Simulation summary

Formula  Space group  System  Functional  Remark  Result
Al(CH3)Br2 on the Al-terminated (110) surface of Al3Ta  -  -  detailed balance with unit sticking on optB88-vdW//rev-vdW-DF2  the same calculation in rev-vdW-DF2 missed its lab check on binding energies  log10 of the desorption rate constant in s⁻¹ at 200 °C -4.1; log10 of the desorption rate constant in s⁻¹ at 300 °C -0.4; log10 of the desorption rate constant in s⁻¹ at 400 °C 2.1
diamond cubic Si  Fd-3m  interstitial C next to interstitial H, net spin 1 μB at charge 0 and 0 μB at charge -1  DFT-HSE06  -  mass-weighted lattice relaxation ΔQ between the 0 and -1 charge states 2.48 amu^½ Å; peak atomic displacement for the 0/-1 charge-state pair 0.33 Å
the second transition state in the aqueous oxidation of the Ge-H bond of GeH(GeH3)F-H (a cluster model of germanium) by HO2⁻  -  3 further explicit waters, etchant at 1 mol/L, multistep oxidation; at this point: H-O forms, Ge-H breaks and O-O breaks  B3LYP-D4/C-PCM  -  distance between the central Ge and the leaving H 1.701 Å; imaginary frequency (absolute value) 823 cm⁻¹
Mo(NH2)I4* → Mo(NH2)I3* + I* on the Mo/N-terminated β-Mo2N(001) surface  -  -  harmonic transition-state theory on RPBE//rev-vdW-DF2  no saddle, as the path falls straight to the products  log10 of the forward rate constant in s⁻¹ at 200 °C 13.0; log10 of the forward rate constant in s⁻¹ at 300 °C 13.1; log10 of the forward rate constant in s⁻¹ at 400 °C 13.1